Calculated properties

Within PBE0-D3(BJ)/SMD//B3LYP-D4, Si-N bond breaking by acid hydrolysis (H3O⁺ in water, Si3N4 cluster model Si(NHSiH3)(NH2)2-NH2) (3 extra explicit H2O, [etchant] = 1 M, associative pathway) (remark: this method missed its lab check) is found to have a reactant-complex free energy at 25 °C, referenced to the free reactants of -27.7 kJ/mol, a free energy of the Si–O bond-forming transition state TS1 relative to the isolated reactants at 25 °C of -4.3 kJ/mol, a Gibbs energy change from the separated reactants to the first intermediate (adduct) at 25 °C of -13.9 kJ/mol, a second-intermediate free energy referenced to the free reactants (adduct, 25 °C) of -7.6 kJ/mol, a G(INT3, adduct) − G(separated reactants) at 25 °C of -77.2 kJ/mol and a Gibbs free energy change at 25 °C on going from the separated reactants to transition state 4 (breaking of the Si-N bond) of -50.1 kJ/mol.
Within ωB97M-V/SMD//B3LYP-D4, the aqueous cleavage of the Si-F bond of Si(OSiH3)3-F (a cluster model of fluorinated SiO2) by HO2⁻ (keeping its O-O bond) (3 extra explicit H2O, [etchant] = 1 M, associative pathway) (remark: this method missed its lab check) is found to have a reactant-complex free energy at 25 °C, referenced to the free reactants of 21.7 kJ/mol, a ΔG(INT) vs. separated reactants (adduct, 25 °C) of -17.6 kJ/mol, a G_rel(TS2) at 25 °C (Si–F bond rupture, isolated reactants = 0) of 9.1 kJ/mol and a Gibbs energy ΔG of the post-reactive complex relative to the reactants at infinite separation (25 °C) of -3.5 kJ/mol.
Within PBE0-D3(BJ)/SMD//B3LYP-D4, the aqueous oxidation of the Si-C bond of Si(OH)3-CH2SiH3 (a cluster model of SiC or SiCO) by H2O2 with F⁻ (stepwise oxidation mechanism, with 3 additional explicit waters, etchant as a preformed complex at 1 M) (remark: this method missed its lab check) is found to have a reactant-complex free energy at 25 °C, referenced to the free reactants of -3.4 kJ/mol, a ΔG(INT) vs. separated reactants (adduct, 25 °C) of 69.2 kJ/mol, a Gibbs energy of the second transition state relative to the separated reactants (C-O forms, Si-C breaks, O-O breaks and H transfer, 25 °C) of 144.2 kJ/mol and a Gibbs energy ΔG of the post-reactive complex relative to the reactants at infinite separation (25 °C) of -300.7 kJ/mol.
aqueous-phase oxidation of Ge(OH)3-H at the Ge-H bond by the HO2⁻ anion (stepwise oxidative pathway, 1 M etchant, 3 added explicit waters) was studied in LC-ωPBE-D3(BJ)/SMD//B3LYP-D4 (remark: this method missed its lab check), where its reactant-complex free energy at 25 °C, referenced to the free reactants equals -0.9 kJ/mol, its free energy of the Ge–O bond-forming transition state TS1 relative to the isolated reactants at 25 °C equals 24.5 kJ/mol, its ΔG(INT) vs. separated reactants (adduct, 25 °C) equals 7.0 kJ/mol, its Gibbs energy at 25 °C of the 2nd TS (forming bond H–O, breaking bonds Ge–H and O–O) minus that of the separated reactants equals 121.3 kJ/mol and its Gibbs energy ΔG of the post-reactive complex relative to the reactants at infinite separation (25 °C) equals -371.6 kJ/mol.
Ge-H oxidation of Ge(GeH3)3-H (Ge cluster model) by H2O2(aq) (oxidation in a single elementary step, 1 molar etchant, 3 more waters included explicitly) was studied in r2SCAN-D4/SMD//B3LYP-D4 (remark: this method missed its lab check), where its reactant-complex free energy at 25 °C, referenced to the free reactants equals 28.1 kJ/mol, its free energy of activation relative to isolated reactants at 25 °C for germanium–oxygen and hydrogen–oxygen bond formation with germanium–hydrogen and oxygen–oxygen bond cleavage and transfer of 4 H equals 79.2 kJ/mol and its Gibbs energy ΔG of the post-reactive complex relative to the reactants at infinite separation (25 °C) equals -334.3 kJ/mol.
Within ωB97M-V/C-PCM//B3LYP-D4, the aqueous-phase reaction in which the HO2⁻ anion oxidizes the Si-H bond of a Si(SiH3)2(OH)-H cluster used to model silicon (stepwise oxidative pathway, 1 M etchant, 3 added explicit waters) (remark: this method missed its lab check) is found to have a reactant-complex free energy at 25 °C, referenced to the free reactants of -18.0 kJ/mol, a free energy of the Si–O bond-forming transition state TS1 relative to the isolated reactants at 25 °C of 7.8 kJ/mol, a ΔG(INT) vs. separated reactants (adduct, 25 °C) of -6.6 kJ/mol, a Gibbs free energy change from the separate reactants to transition state 2 (O–H bond formation, Si–H and O–O bond rupture, H transfer) at 25 °C of 40.6 kJ/mol and a Gibbs energy ΔG of the post-reactive complex relative to the reactants at infinite separation (25 °C) of -449.3 kJ/mol.
Within PBE0-D3(BJ)/SMD//B3LYP-D4, the aqueous oxidation of the Si-H bond of Si(OSiH3)(SiH3)(OH)-H (a cluster model of silicon with oxygen) by H2O2 (3 further explicit waters, etchant at 1 mol/L, multistep oxidation) (remark: this method missed its lab check) is found to have a reactant-complex free energy at 25 °C, referenced to the free reactants of 21.8 kJ/mol, a ΔG(INT) vs. separated reactants (adduct, 25 °C) of 58.3 kJ/mol, a Gibbs free energy change from the separate reactants to transition state 2 (O–H bond formation, Si–H and O–O bond rupture, H transfer) at 25 °C of 94.1 kJ/mol and a Gibbs energy ΔG of the post-reactive complex relative to the reactants at infinite separation (25 °C) of -433.3 kJ/mol.
the aqueous cleavage of the Ta-N bond of TaO(OH)2-NHTaO(OH)2 (a cluster model of the oxidised surface of a nitride of Ta) by HO2⁻ (keeping its O-O bond) (plus 3 explicit H2O, etchant conc. 1 M, route beginning with attachment of the incoming group to the metal) was studied in r2SCAN-D4/SMD//B3LYP-D4 (remark: this method missed its lab check; includes the metal's uptake of water; the metal may hold too few waters; forms with a further bridge, which can be much lower, were left out), where its reactant-complex free energy at 25 °C, referenced to the free reactants equals -154.4 kJ/mol, its ΔG_TS1 referenced to the separate reactants (Ta–O bond making and H transfer, T = 25 °C) equals -99.5 kJ/mol, its G(intermediate) − G(separated reactants) at 25 °C (bond intact, new non-aqua ligand on the metal) equals -172.5 kJ/mol, its G_rel(TS2) at 25 °C (Ta–N bond rupture, isolated reactants = 0) equals -124.1 kJ/mol and its Gibbs energy ΔG of the post-reactive complex relative to the reactants at infinite separation (25 °C) equals -180.2 kJ/mol.
the aqueous-phase reaction in which peroxyacetic acid oxidizes the Si–H bond of the silicon model cluster Si(SiH3)2(OH)–H (stepwise oxidative pathway, 1 M etchant, 3 added explicit waters) was studied in PBE0-D3(BJ)/SMD//B3LYP-D4 (remark: this method missed its lab check), where its reactant-complex free energy at 25 °C, referenced to the free reactants equals 14.7 kJ/mol, its free energy of the Si–O bond-forming transition state TS1 relative to the isolated reactants at 25 °C equals 81.7 kJ/mol, its Gibbs energy change from the separated reactants to the first intermediate (adduct) at 25 °C equals 66.6 kJ/mol, its TS2 free energy vs. free reactants (2 H transfers, 25 °C) equals 66.4 kJ/mol, its second-intermediate free energy referenced to the free reactants (adduct, 25 °C) equals 38.0 kJ/mol and its Gibbs energy of the third transition state relative to the separated reactants (H-O forms, Si-H breaks, O-O breaks and 3 H transfers, 25 °C) equals 82.3 kJ/mol.
the aqueous cleavage of the Si-C bond of Si(OSiH3)(OH)2-CH3 (a cluster model of a low-k organosilicate) by HF (3 further explicit waters, etchant at 1 mol/L, associative path) was studied in r2SCAN-D4/SMD//B3LYP-D4 (remark: this method missed its lab check), where its reactant-complex free energy at 25 °C, referenced to the free reactants equals 12.7 kJ/mol, its G(TS1) − ΣG(isolated reactants) at 25 °C (Si–F bond formation and 4 H transfers) equals 109.0 kJ/mol, its ΔG(INT) vs. separated reactants (adduct, 25 °C) equals 44.3 kJ/mol, its Gibbs free energy of TS2 (Si–C bond cleavage with 3 H transfers) relative to the separated reactants at 25 °C equals 146.2 kJ/mol and its Gibbs energy ΔG of the post-reactive complex relative to the reactants at infinite separation (25 °C) equals -99.0 kJ/mol.
the aqueous oxidation of the Si-Ge bond of SiH(SiH3)2-GeH3 (a cluster model of SiGe) by peracetic acid (3 further explicit waters, etchant at 1 mol/L, one-step oxidation) was studied in LC-ωPBE-D3(BJ)/SMD//B3LYP-D4 (remark: this method missed its lab check), where its reactant-complex free energy at 25 °C, referenced to the free reactants equals 20.2 kJ/mol, its Gibbs energy of the transition state relative to the separated reactants (Si-O forms, Ge-O forms, Si-Ge breaks, O-O breaks and 2 H transfers, 25 °C) equals 145.7 kJ/mol and its Gibbs energy ΔG of the post-reactive complex relative to the reactants at infinite separation (25 °C) equals -386.2 kJ/mol.
Within r2SCAN-D4/SMD//B3LYP-D4, silicon–nitrogen bond rupture in a cluster model of polysilazane or hydrogen-rich nitride, SiH2(NH2)-NHSiH3, on reaction with the HF2⁻ anion in aqueous media (3 extra explicit H2O, [etchant] = 1 M, associative pathway) (remark: this method missed its lab check) is found to have a reactant-complex free energy at 25 °C, referenced to the free reactants of 18.0 kJ/mol, a free energy of the Si–F bond-forming transition state TS1 relative to the isolated reactants at 25 °C of 30.6 kJ/mol, a Gibbs energy change from the separated reactants to the first intermediate (adduct) at 25 °C of -39.7 kJ/mol, a ΔG‡(TS2) with respect to the separated reactants for Si–F bond formation at 25 °C of 3.7 kJ/mol, a second-intermediate free energy referenced to the free reactants (adduct, 25 °C) of -18.4 kJ/mol and a G(TS3, H transfer) − G(isolated reactants) at 25 °C of -12.7 kJ/mol.
the aqueous cleavage of the Si-O bond of SiF3-OSi(OH)3 (a cluster model of SiO2) by water (helped by NH4⁺) (3 extra explicit H2O, [etchant] = 1 M, associative pathway) was studied in ωB97M-V/SMD//B3LYP-D4 (remark: this method missed its lab check), where its reactant-complex free energy at 25 °C, referenced to the free reactants equals 19.7 kJ/mol, its free energy of the Si–O bond-forming transition state TS1 relative to the isolated reactants at 25 °C equals 27.0 kJ/mol, its Gibbs energy change from the separated reactants to the first intermediate (adduct) at 25 °C equals 17.6 kJ/mol, its free energy of the hydrogen-transfer transition state TS2 with respect to the isolated reactants at 25 °C equals 21.0 kJ/mol, its second-intermediate free energy referenced to the free reactants (adduct, 25 °C) equals 11.7 kJ/mol and its G(TS3, H transfer) − G(isolated reactants) at 25 °C equals 33.4 kJ/mol.
Within PBE0-D3(BJ)/SMD//B3LYP-D4, Ge–Si bond oxidation in GeH2(SiH3)-SiH3 (SiGe model cluster) by aqueous HO2⁻ (stepwise oxidative pathway, 1 M etchant, 3 added explicit waters) (remark: this method missed its lab check) is found to have a reactant-complex free energy at 25 °C, referenced to the free reactants of 16.5 kJ/mol, a free energy of the Si–O bond-forming transition state TS1 relative to the isolated reactants at 25 °C of 36.1 kJ/mol, a ΔG of the pre-cleavage intermediate measured from the separated reactants at 25 °C of 13.5 kJ/mol, a Gibbs energy of the second transition state relative to the separated reactants (Ge-O forms, Ge-Si breaks and O-O breaks, 25 °C) of 37.2 kJ/mol and a Gibbs energy ΔG of the post-reactive complex relative to the reactants at infinite separation (25 °C) of -399.8 kJ/mol.
Within ωB97M-V/SMD//B3LYP-D4, the aqueous cleavage of the Si-O bond of SiH(OSiH3)2-OSiH3 (a cluster model of hydrogen silsesquioxane) by water (3 further explicit waters, in pure water, associative path) (remark: this method missed its lab check) is found to have a reactant-complex free energy at 25 °C, referenced to the free reactants of 26.7 kJ/mol, a free energy of the Si–O bond-forming transition state TS1 relative to the isolated reactants at 25 °C of 57.1 kJ/mol, a Gibbs energy change from the separated reactants to the first intermediate (adduct) at 25 °C of 56.5 kJ/mol, a second-intermediate free energy referenced to the free reactants (adduct, 25 °C) of 86.0 kJ/mol and a Gibbs energy ΔG of the post-reactive complex relative to the reactants at infinite separation (25 °C) of 32.5 kJ/mol.
the aqueous etch step in which water breaks the Ge-H bond of SiGe (modeled as the cluster Ge(GeH3)2(SiH3)-H) (extra explicit H2O: 3, medium: pure water, mechanism: direct with no adduct) was studied in LC-ωPBE-D3(BJ)/SMD//B3LYP-D4 (remark: this method missed its lab check), where its reactant-complex free energy at 25 °C, referenced to the free reactants equals 20.1 kJ/mol, its ΔG‡ vs. separated reactants (Ge–O formation, Ge–H cleavage, 4 H transfers, 25 °C) equals 197.8 kJ/mol and its Gibbs energy ΔG of the post-reactive complex relative to the reactants at infinite separation (25 °C) equals 28.7 kJ/mol.
Within r2SCAN-D4/SMD//B3LYP-D4, the aqueous Si(OSiH3)(OH)2-OSiH3 + HF reaction (Si–O cleavage, SiO2 cluster model) (2 extra explicit H2O, [etchant] = 1 M, associative pathway) (remark: this method missed its lab check) is found to have a reactant-complex free energy at 25 °C, referenced to the free reactants of 16.5 kJ/mol, a G(TS1) − ΣG(isolated reactants) at 25 °C (Si–F bond formation and 2 H transfers) of 55.2 kJ/mol, a Gibbs energy change from the separated reactants to the first intermediate (adduct) at 25 °C of 38.2 kJ/mol, a second-intermediate free energy referenced to the free reactants (adduct, 25 °C) of 37.2 kJ/mol, a ΔG(TS3, Si–O cleavage) vs. separated reactants at 25 °C of 41.4 kJ/mol and a Gibbs energy ΔG of the post-reactive complex relative to the reactants at infinite separation (25 °C) of 9.0 kJ/mol.
the cleavage of the Si-N bond in Si(NHSiH3)F2-NHSiH3 (a Si3N4 model cluster) by aqueous F⁻ (3 extra explicit H2O, [etchant] = 1 M, associative pathway) was studied in ωB97M-V/SMD//B3LYP-D4 (remark: this method missed its lab check), where its reactant-complex free energy at 25 °C, referenced to the free reactants equals 24.8 kJ/mol, its ΔG_TS1 referenced to the separate reactants (Si–O bond making and H transfer, T = 25 °C) equals 50.6 kJ/mol, its Gibbs energy change from the separated reactants to the first intermediate (adduct) at 25 °C equals 20.9 kJ/mol, its TS2 free energy vs. free reactants (2 H transfers, 25 °C) equals 50.1 kJ/mol, its second-intermediate free energy referenced to the free reactants (adduct, 25 °C) equals 9.8 kJ/mol and its Gibbs free energy of TS3 (Si-F bond formation) relative to the separated reactants at 25 °C equals 46.6 kJ/mol.
the aqueous oxidation of the Si-C bond of SiF3-CH3 (a cluster model of a low-k organosilicate) by HO2⁻ (3 further explicit waters, etchant at 1 mol/L, multistep oxidation) was studied in r2SCAN-D4/SMD//B3LYP-D4 (remark: this method missed its lab check), where its reactant-complex free energy at 25 °C, referenced to the free reactants equals 30.0 kJ/mol, its ΔG(INT) vs. separated reactants (adduct, 25 °C) equals -23.5 kJ/mol, its Gibbs energy of the second transition state relative to the separated reactants (Si-O forms, C-O forms, Si-C breaks, O-O breaks and H transfer, 25 °C) equals 26.3 kJ/mol and its Gibbs energy ΔG of the post-reactive complex relative to the reactants at infinite separation (25 °C) equals -377.7 kJ/mol.
Within ωB97M-V/SMD//B3LYP-D4, the aqueous cleavage of the In-O bond of In(OH)2(H2O)-OIn(OH)2(H2O) (a cluster model of In2O3) by H2SO4 (3 further explicit waters, etchant at 1 mol/L, its parts already together, a path on which the metal first binds the new group) (remark: this method missed its lab check; includes the metal's uptake of water; the metal may hold too few waters; forms with a further bridge, which can be much lower, were left out) is found to have a reactant-complex free energy at 25 °C, referenced to the free reactants of -125.4 kJ/mol, a free energy of the In–O bond-forming transition state TS1 relative to the isolated reactants at 25 °C of -113.2 kJ/mol, a relative Gibbs energy of intermediate 1 (bond intact, new group other than H2O on the metal center, 25 °C, separated reactants = 0) of -160.1 kJ/mol, a TS2 free energy vs. free reactants (2 H transfers, 25 °C) of -113.4 kJ/mol, a G_rel of intermediate 2 after coordination of a new non-water ligand to the metal and before bond cleavage (25 °C, reference: separated reactants) of -118.4 kJ/mol and a ΔG(TS3, In–O cleavage) vs. separated reactants at 25 °C of -99.2 kJ/mol.
Within PBE0-D3(BJ)/SMD//B3LYP-D4, the aqueous cleavage of the Si-O bond of Si(OH)2-O in the ring Si(OH)2O(Si(OH)2O) (a cluster model of strained SiO2) by F⁻ (3 extra explicit H2O, [etchant] = 1 M, associative pathway) (remark: this method missed its lab check) is found to have a reactant-complex free energy at 25 °C, referenced to the free reactants of -8.3 kJ/mol, a free energy of the Si–F bond-forming transition state TS1 relative to the isolated reactants at 25 °C of 21.2 kJ/mol, a ΔG(INT) vs. separated reactants (adduct, 25 °C) of -37.9 kJ/mol, a G_rel(TS2) at 25 °C (Si–O bond rupture, isolated reactants = 0) of -31.5 kJ/mol and a Gibbs energy ΔG of the post-reactive complex relative to the reactants at infinite separation (25 °C) of -72.4 kJ/mol.
Within PBE0-D3(BJ)/SMD//B3LYP-D4, the reaction of H3O⁺(aq) with the SiO2 model cluster Si(OH)2F-OSi(OH)3 that hydrolyzes the Si–O bond (3 extra explicit H2O, [etchant] = 1 M, associative pathway) (remark: this method missed its lab check; probably too high, as the hydronium must stay beside the bond) is found to have a reactant-complex free energy at 25 °C, referenced to the free reactants of 15.8 kJ/mol, a free energy of the Si–O bond-forming transition state TS1 relative to the isolated reactants at 25 °C of 63.4 kJ/mol, a Gibbs energy change from the separated reactants to the first intermediate (adduct) at 25 °C of 55.2 kJ/mol, a second-intermediate free energy referenced to the free reactants (adduct, 25 °C) of 73.1 kJ/mol, a G(INT3, adduct) − G(separated reactants) at 25 °C of 75.6 kJ/mol and a Gibbs energy ΔG of the post-reactive complex relative to the reactants at infinite separation (25 °C) of 44.0 kJ/mol.
Within LC-ωPBE-D3(BJ)/SMD//B3LYP-D4, the aqueous cleavage of the Ta-O bond of TaO(OH)2-OTaO(OH)2 (a cluster model of Ta2O5) by oxalic acid (3 further explicit waters, etchant at 1 mol/L) (remark: this method missed its lab check; includes the metal's uptake of water; the metal may hold too few waters; forms with a further bridge, which can be much lower, were left out) is found to have a reactant-complex free energy at 25 °C, referenced to the free reactants of -67.8 kJ/mol and a Gibbs energy ΔG of the post-reactive complex relative to the reactants at infinite separation (25 °C) of -94.7 kJ/mol.
Within ωB97M-V/SMD//B3LYP-D4, the aqueous cleavage of the Si-Cl bond of SiH(SiH3)2-Cl (a cluster model of silicon after a halogen's etch) by acid hydrolysis with H3O⁺ (3 further explicit waters, etchant at 1 mol/L, direct path with no adduct) (remark: this method missed its lab check; probably too high, as the hydronium must stay beside the bond) is found to have a reactant-complex free energy at 25 °C, referenced to the free reactants of 35.0 kJ/mol, a Gibbs energy of activation Δ‡G at 25 °C referenced to the separated reactants (Si–O bond making, Si–Cl bond breaking) of 99.3 kJ/mol and a Gibbs energy ΔG of the post-reactive complex relative to the reactants at infinite separation (25 °C) of 62.8 kJ/mol.